Calculated properties

crystal & case & method & remark & minimum bond distance r_min(W–W) [angstrom] & upper end of the W–W bond-length range [angstrom] & W(surface)-Si(adsorbate) bond distance [angstrom] & W(surface)-I(adsorbate) bond distance [angstrom] \\
\hline
bare W(110) surface & surface W atom (bonded to 10 W, and to Si and I of the adsorbate; 0.1 Å above the adsorbate-free surface's top heavy atom; one of 2 alike) beside intact adsorbed SiH2I2, areal coverage of 0.88 per square nanometer & r2SCAN+rVV10 & at best metastable, as a reacted form is lower & 2.72 & 3.21 & 2.88 & 2.98 \\